Computed values

r2SCAN predicts that magnesium aluminate (Fd-3m, No. 227) (spinel, (111)[-1-12] shear, all other stress components relaxed) has a d(Al–O) of the most stretched bond at shear strain γ = 0% of 1.916 Å, a d(Al–O) of the most stretched bond at shear strain γ = 1.4% of 1.925 Å, a d(Al–O) of the most stretched bond at shear strain γ = 3.5% of 1.938 Å, a d(Al–O) of the most stretched bond at shear strain γ = 7% of 1.965 Å, a d(Al–O) of the most stretched bond at shear strain γ = 10.5% of 1.996 Å and a d(Al–O) of the most stretched bond at shear strain γ = 14% of 2.034 Å.